Simulation summary

| Compound | Space group | System | Method | Remark | Result |
|---|---|---|---|---|---|
| C2HfN2Zr3 | #8 | - | WC | - | mean density of states in a window of roughly ±0.2 eV centred on E_F 0.248 states/eV per atom |
| As2Ca2CsK | #47 | - | DFT (PBEsol) | - | mean density of states in a window of roughly ±0.2 eV centred on E_F 0.315 states/eV per atom |
| CoO6Sr2Ti | #123 | - | TPSS | - | mean density of states in a window of roughly ±0.2 eV centred on E_F 0.438 states/eV per atom; spin polarization near the Fermi level -87.76 %; max. atomic spin moment m_s 0.940 Bohr magnetons |
| CuGe2SrZn | #119 | - | DFT (PBEsol) | - | mean density of states in a window of roughly ±0.2 eV centred on E_F 0.233 states/eV per atom |
| ZrNbN2 | P4/mmm | - | DFT (PBEsol) | - | mean density of states in a window of roughly ±0.2 eV centred on E_F 0.443 states/eV per atom |
| HfWN2 | P-6m2 | - | r²SCAN+rVV10 | - | mean density of states in a window of roughly ±0.2 eV centred on E_F 0.152 states/eV per atom; Fermi velocity averaged over the Fermi surface 2.763 10⁵ m/s |
| LuO6ScTi2 | #164 | +2.4% biaxial strain parallel to (10-10), zero out-of-plane strain | DFT (PBE) | - | mean density of states in a window of roughly ±0.2 eV centred on E_F 0.487 states/eV per atom; spin polarization near the Fermi level 62.26 %; max. atomic spin moment m_s 0.483 Bohr magnetons; E_strain 15.66 meV atom⁻¹; mean in-plane stress (negative in compression) 8.526 GPa |
| N4Ti2VZr | #10 | biaxial ε_∥ = -1%, (010) plane | DFT (PBE) | - | mean density of states in a window of roughly ±0.2 eV centred on E_F 0.405 states/eV per atom; spin polarization near the Fermi level -0.65 %; max. atomic spin moment m_s 1.276 Bohr magnetons |
| MoSe4Ti | #187 | - | GFN1-xTB (tight binding) | doubtful: it relaxed to a cell whose proportions differ from the given one's by over 8% | mean density of states in a window of roughly ±0.2 eV centred on E_F 0.354 states/eV per atom |
| C2ScV | #166 | biaxial ε_∥ = -0.75%, (0001) plane | r²SCAN+rVV10 | - | mean density of states in a window of roughly ±0.2 eV centred on E_F 0.186 states/eV per atom; Fermi velocity averaged over the Fermi surface 4.752 10⁵ m/s |
| MoReS4 | P-6m2 | at 2 GPa | rev-vdW-DF2 | - | mean density of states in a window of roughly ±0.2 eV centred on E_F 0.505 states/eV per atom |
| L12 Al3Ta | - | - | DFT (PBEsol) | - | mean density of states in a window of roughly ±0.2 eV centred on E_F 0.565 states/eV per atom; Fermi velocity averaged over the Fermi surface 5.592 10⁵ m/s |